La2AgAu3Sn4 (P-4m2), neutral Au vacancy (5-fold site), 30-atom cell, from the pure elements by r2SCAN+SOC (remark: doubtful: it includes the strain energy of another functional's geometry) → ΔEf 0.97 eV
TaRu3, (0001) film, around 9 Å in thickness by HSE06 hybrid DFT → calculated electronic band gap 0.00 eV
Ge3C2 (#119), neutral Ge vacancy (VGe) (site 4 of 4), 50-atom supercell by GFN1-xTB (tight binding) → mean density of states in a window of roughly ±0.4 eV centred on EF 0.000 states/eV per atom
MoRu3Al2 (P4/mmm), (110) surface, 8.4 Å film by vdW-DF3-opt2 → mean density of states in a window of roughly ±0.2 eV centred on EF 0.682 states/eV per atom
TaW2MoP4 (#187) by DFT (PBEsol) → mean density of states in a window of roughly ±0.4 eV centred on EF 0.394 states/eV per atom
(1 0 0)-oriented SrCu2SiS4 surface (#121), film 12.3 angstroms in thickness by r2SCAN meta-GGA → γ_surf 0.41 J/m²
MoSTe (#62), P substituting for S (PS), sublattice concentration 1/8 by rVV10 (remark: doubtful: the moment doesn't fit the electron count, so bands are partly filled on this k-mesh) → total magnetic moment per cell 0.549 μB, largest on-site spin moment 0.107 μB
Ba2SbTe5 (#107) by HSE06 hybrid DFT → mean density of states in a window of roughly ±0.4 eV centred on EF 0.172 states/eV per atom
(10-10)-oriented U2Ni3Al surface (#194), film 4.5 angstroms in thickness by r2SCAN meta-GGA → total magnetic moment per atom 1.00 μB/atom
Rb2InBiBr6 (#146), Ba substituting for Rb (BaRb) (site 1 of 2), sublattice concentration 1/6 by r2SCAN meta-GGA → substitution energy E_sub -0.53 eV
ScNi5Al4 (P4/mmm) by HSE06 hybrid DFT → mean density of states in a window of roughly ±0.2 eV centred on EF 0.378 states/eV per atom
AuSn3 (#5), neutral Sn-on-Au antisite defect (SnAu), 32-atom supercell by HSE06 hybrid DFT → mean density of states in a window of roughly ±0.4 eV centred on EF 0.393 states/eV per atom
Sc4Si3GeO14 (P1) by r2SCAN meta-GGA → volumetric mass density 3.621 g/cc, average nearest-neighbor distance 1.728 angstrom, length of lattice vector a 4.749 angstrom, lattice constant b 5.320 angstrom, unit-cell parameter c 10.25 angstrom, mean Si–neighbor distance (4 nearest neighbors) 1.629 angstrom
Mn3AlB4 (#47), neutral B vacancy (VB) (3-fold site), 32-atom supercell by r2SCAN meta-GGA → mean density of states in a window of roughly ±0.4 eV centred on EF 0.547 states/eV per atom, spin polarization near EF -12.71 %
Ir3Zn (I4/mmm), (100) surface, 7.6 Å film by r2SCAN+D3(BJ) → mean density of states in a window of roughly ±0.2 eV centred on EF 0.896 states/eV per atom
ordered Sr0.25Ca0.75Mg (#123), Zr substituting for Ca (ZrCa) (site 1 of 3), dopant: Zr, 16.7% by DFT-LDA → mean density of states in a window of roughly ±0.4 eV centred on EF 0.911 states/eV per atom
(0 1 0)-oriented ordered Si0.5Ge0.5 surface (#11), 3.9 Å thick hydrogen-passivated film by HISS → E_vac − E_CBM 2.49 eV
(0 1 0)-oriented ordered Hf0.25Ti1.75N surface (#44), film 3.5 angstroms in thickness by HISS → work function φ 3.72 eV
Hf3TiS5Se3 (#8), sheet, layer count 2 by HSE06+D3(BJ) → effective mass of electrons 0.50 m_e
WTi2VC4 (C2/m), (010) surface, 6.0 Å film by HSEsol → calculated electronic band gap 0.00 eV
LaAg5 (#216), neutral La-on-Ag antisite defect (LaAg) (16-fold site), 24-atom supercell by DFT-LDA → mean density of states in a window of roughly ±0.4 eV centred on EF 0.565 states/eV per atom
VRh6Ga (#123), neutral Rh vacancy (Vac_Rh) (next to 2 Ga, 8 Rh and 2 V), 32-atom supercell by DFT-LDA → mean density of states in a window of roughly ±0.4 eV centred on EF 0.977 states/eV per atom
CrNi3 (#194), neutral Cr vacancy (VCr), Ni-rich case, periodic cell with 24 atoms by HSE06 hybrid DFT (remark: doubtful: it includes the strain energy of another functional's geometry) → ΔEf 1.42 eV
TiNbW4N6 (#25), C substituting for N (CN) (site 1 of 4), sublattice concentration 1/12 by HSE03+SOC → mean density of states in a window of roughly ±0.4 eV centred on EF 0.326 states/eV per atom
(10-10)-oriented Y6PdBi2 surface (#189), film 14.5 angstroms in thickness by r2SCAN+D3(BJ)-ATM → γ_surf 0.97 J/m²
ordered InTe0.5Se0.5 (#164) by HSE06+D3(BJ) → calculated largest Eg near the Fermi energy 0.922 eV, calculated HOMO-LUMO gap 0.922 eV
Sn3Ge4Si5 (#6), neutral Ge-on-Si antisite defect (GeSi) (site 3 of 5), 24-atom supercell by r2SCAN meta-GGA → mean radial shift ⟨Δr⟩ of the defect's first neighbours (negative if inward) 0.034 angstrom, largest displacement magnitude among host-lattice atoms 0.037 angstrom
Y3Cu2In3 (#189) by PET-OMat-S (machine-learned potential) → minimum optical phonon frequency ω_min at the Γ point (imaginary modes negative) 74.06 cm-1
H2Cd2O3, neutral O vacancy (VO) (6-fold site) in a sheet, relative to the pure elements, supercell of 28 atoms by MACE-MPA-0 (machine-learned potential) → ΔEf 2.94 eV
SnPb2Ge2Si (#8) by SevenNet-l3i5 (machine-learned potential) (remark: doubtful: it relaxed to a cell whose proportions differ from the given one's by over 8%) → atomic volume 30.8 A^3/atom
Cr2AlInSe6 (#8) by DFT-LDA → total magnetic moment per atom 0.60 μB/atom
Sc4RuAg (#123), neutral Ag-on-Sc antisite defect (AgSc) (next to 4 Ag and 9 Sc), 24-atom supercell by r2SCAN+SOC → mean density of states in a window of roughly ±0.4 eV centred on EF 0.905 states/eV per atom